Computed values

Calculations on (CH₃)₃CNH₂(a) → CH₃C(CH₂)(CH₃)NH₂(a) + H(a) on the Mo(110) surface with a preadsorbed oxygen density of 10.7 atoms/nm² (surface cell area 1.12 nm²) with optB88-vdW//rev-vdW-DF2 (remark: the same calculation in rev-vdW-DF2 missed its lab check on clean surfaces' barriers; the layer has a lower arrangement that the search missed; the layer rearranges into a higher form than its reference, and a lower one may exist) yield an activation barrier from the adsorbed reactant of 1.15 eV and an energy of the transition state less that on the clean surface, both relative to the gas of 0.27 eV.

With RPBE, we obtain for Zr at the Ir(111)/α-quartz SiO₂(0001) coincidence interface with O-terminated SiO₂ (area per solute 0.83 nm², supercell with 13:4 surface cells, rotation angle 13.9°, in-plane strains in SiO₂ of -0.4% and -0.4%) (remark: the same calculation in r2SCAN missed its lab check; an idealized interface, with no sites tried inside the SiO2; the partner has distorted; may depend strongly on the coverage; the fracture surfaces are metastable; the bare oxygen-rich face may have a lower form) a Rice-Wang change in the work of separation per solute atom (negative if embrittling) (solute on the Ir fracture surface) of 2.75 eV.

Calculations on As-doped InSb (F-43m, 4.5×10²⁰ cm⁻³, 3.12% of Sb sites substituted) (ordered neutral dopants, r2SCAN+rVV10 lattice parameters of the pristine host, spin-orbit coupling neglected) with TASK on r2SCAN geometries (remark: not checked against measurements) yield a number of free carriers per dopant in the host's bands of 0.00.

With HSE06-D3(BJ)//r2SCAN+rVV10, we obtain for a neutral Al atom on Ga's site in clean GaP(001) with the (2×4) mixed-dimer reconstruction (2.36 nm² surface cell) (remark: r2SCAN+rVV10 missed its lab check) a segregation energy from the sixth atomic layer to the top atomic layer (negative if favourable) of 0.54 eV, a segregation energy from the sixth atomic layer to the second atomic layer (a fourfold site next to one cation) (negative if favourable) of 0.08 eV, a segregation energy from the sixth atomic layer to the second atomic layer (a fourfold site next to two cations) (negative if favourable) of 0.40 eV, a segregation energy from the sixth atomic layer to the second atomic layer (a threefold site next to one cation) (negative if favourable) of 0.45 eV and a segregation energy from the sixth atomic layer to the fourth atomic layer (negative if favourable) of -0.05 eV.

With GGA-PBEsol, we obtain for tetragonal P42/nmc HfO₂ with Ce substituting 12.5% of the cations (Hf₂₈Ce₄O₆₄ SQS supercell, one configuration, matched to the polar phase's (111) plane at 0% biaxial strain, own lowest-energy orientation) (remark: the same calculation in r2SCAN+rVV10 missed its lab check; the tetragonal cell is distorted, and is tetragonal only on average) an energy relative to the polar Pca21 film of 37.2 meV per formula unit.

With RPBE, we obtain for interstitial B at the coincidence interface of Al3Sc(111) with Si-terminated 3C-SiC(111) (one solute atom per 1.16 nm², matched at 4:13 surface cells, rotated by 13.9°, SiC strained by 4.1% and 4.1%) (remark: the same calculation in r2SCAN missed its lab check; an idealized interface, with no sites tried inside the SiC; the conductor would break within itself first) a Rice-Wang change in the work of separation per solute atom (negative if embrittling) (solute on the Al3Sc fracture surface) of 0.17 eV.

Calculations on substitutional nitrogen (N_O) near the interface in an amorphous Al₂O₃-on-InGaZn₄O₇ stack, both layers amorphous (d = 0.3 Å from interface 1 into a-Al₂O₃, first shell 1 Al / 1 Ga / 2 Zn) with HSE (remark: one site in one model) yield a net spin moment (charge state -1) of 0.00 μB, a length of the N atom's shortest bond, to Ga (charge state -1) of 1.859 Å and an intrinsic atomic orbital (IAO) charge of the N atom (charge state -1) of -1.32 e.

With HSE, we obtain for the N_{O}-N_{O} complex in monoclinic HfO₂ (space group P2₁/c, #14) (3-fold Hf-coordinated O site (mean distance 2.08 Å) and 3-fold Hf-coordinated O site (mean distance 2.08 Å), total magnetic moment 2 μB for q = +2 and 1 μB for q = +1) (remark: the spin is unsure; such values missed their lab check) an emission width at 0 K (electron capture at charge +2) of 0.55 eV.

Calculations on an H atom (neighbours In at 1.89 Å (which has 4 O), In at 1.99 Å (5 O); nearest O at 2.59 and 2.83 Å) at an O vacancy holding one H (charge 0; as H on metal; the missing O was bonded to 2 In and 1 Ga; nearest metals Ga at 2.0 Å, In at 2.0 Å, In at 2.1 Å, In at 3.7 Å and Ga at 3.7 Å) in amorphous In-Ga-O with In:Ga = 1:1 with LAK on r2SCAN geometries (remark: a learned potential made the glass; it may ionize in a larger cell; this form is never the stable one in HSE06) yield a net s spin on the atom (in its PAW sphere) of 0.032 electrons.

With r2SCAN on HSE06 geometries, we obtain for the Mg_{Al}-C_{O} complex in α-Al₂O₃ (charge -1, spin 1, about C1 symmetry, nucleus: Al with 5 O at 1.85 to 1.99 Å and 1 C at 2.07 Å, 2.07 Å from the atom with the most spin) a quadrupole coupling eQVzz/h of ²⁷Al of -3.73 MHz and a net spin on the atom (in its Voronoi cell) of 0.059 electrons.

Calculations on the reaction Ni(tmeda)Cl2(g) + 2 [Al(CH3)2Cl]2(g) → NiAl(s) + 3 Al(CH3)Cl2(g) + tmeda(g) + 5 CH3(g) (tmeda: tetramethylethylenediamine) with RPBE//rev-vdW-DF2 (remark: this method missed its lab check, putting depositions too far uphill) yield an electronic reaction energy of 7.51 eV, a reaction free energy with each gas at 1 bar (200 °C) of 2.30 eV, a reaction free energy with each gas at 1 bar (300 °C) of 1.36 eV and a reaction free energy with each gas at 1 bar (400 °C) of 0.43 eV.

With RPBE//r2SCAN+rVV10, we obtain for the reaction O-H* + Ti(NMe2)4 → O-Ti(NMe2)3* + HNMe2 (first ligand exchange) on GaAs(110) with OH on every surface Ga and H on every surface As, one per atom (1.35 nm² surface cell) (remark: not checked against measurements) an adsorption energy before reaction (negative if bound) of 0.54 eV, a reaction energy (from the separated reactants to the separated products) of -0.30 eV, a reaction energy (from the separated reactants to the separated products, at the best site found) of -0.29 eV, a reaction energy (from the separated reactants to the adsorbed products, before desorption) of 0.62 eV and a desorption energy of the gaseous product of -0.92 eV.

With ωB97M-V/C-PCM//B3LYP-D4, we obtain for the cleavage of the Si–Si bond in the Si cluster model Si(OH)₃-SiF₃ by aqueous F⁻ (microsolvated by 3 extra waters, 1 mol/L etchant, associative route) (remark: this method missed its lab check) a Gibbs energy of the reactant complex relative to the separated reactants (25 °C) of -5.1 kJ/mol, a Gibbs energy of the first transition state relative to the separated reactants (Si-F forms, 25 °C) of 16.9 kJ/mol, a Gibbs energy of the first intermediate relative to the separated reactants (adduct, 25 °C) of -23.8 kJ/mol, a Gibbs energy of the second transition state relative to the separated reactants (Si-Si breaks, 25 °C) of -6.8 kJ/mol, a Gibbs energy of the second intermediate relative to the separated reactants (with the bond broken and a new group on the center, 25 °C) of -41.2 kJ/mol and a Gibbs energy of the third transition state relative to the separated reactants (Si-O forms and H transfer, 25 °C) of -29.4 kJ/mol.

With HSE06 on r2SCAN geometries, we obtain for a Zn atom (bonded to 3 O and 1 H; to 4 O without the defect; 1.67 Å from the defect) at an O vacancy holding two H (charge 0; as two H on metals; the missing O was bonded to 2 Ga and 1 Zn; nearest metals Ga at 1.7 Å, Ga at 2.9 Å, Ga at 3.1 Å, Zn at 3.6 Å and Ga at 3.7 Å) in amorphous Ga-Zn oxide (Ga:Zn = 1:1) (remark: such values missed their lab check; a learned potential made the glass; includes a lasting rearrangement of the glass) a quadrupole coupling C_Q of ⁶⁷Zn of 11.9 MHz.

Calculations on lone gallium adatom on suspended monolayer 1H-MoTe₂ with one oxygen dopant replacing an Te atom of the upper face (adsorption site on approach from below) with r2SCAN+rVV10 (remark: this method missed its lab check) yield a height above the sheet's mid-plane of -3.77 Å.

With r2SCAN on HSE06 geometries, we obtain for Sn_{La} in A-La₂O₃ (charge -2, spin 1/2, about C1 symmetry, nucleus: O with 5 La at 2.39 to 2.88 Å, 3.38 Å from the atom with the most spin) (remark: this charge is never the stable one) a quadrupole coupling eQVzz/h of ¹⁷O of 1.35 MHz and a net spin on the atom (in its Voronoi cell) of 0.023 electrons.